Calculated properties

wurtzite AlN [P6_3mc], Ca-Y pair (CaAl–YAl), charge +1, spin 1, about Cs symmetry, nucleus: N with 3 Al at 1.90 to 1.95 Å and 1 Ca at 2.21 Å, with the most spin, mean of 2 alike / r²SCAN on HSE06 geometries / ¹⁴N NQCC 4.61 MHz / Voronoi spin population of the atom 0.693 electrons
wurtzite GaN [P63mc], In on Ga's site next to Mg on Ga's site, charge 0, spin 1/2, about C1 symmetry, nucleus: N with 3 Ga at 1.91 Å and 1 Mg at 2.05 Å, with the most spin / r²SCAN on HSE06 geometries (remark: may not be the lowest state of this charge; the cell is far too small for this state; sensitive to the k-mesh) / ¹⁴N NQCC -1.58 MHz / Voronoi spin population of the atom 0.060 electrons
hexagonal BN, B-B pair (BN–BN), at the measured lattice, charge -1, spin 1/2, about Cs symmetry, nucleus: N with 3 B at 1.44 to 1.45 Å, 3.61 Å from the atom with the most spin, mean of 2 alike / r²SCAN on HSE06 geometries / ¹⁴N NQCC -0.08 MHz / Voronoi spin population of the atom 0.010 electrons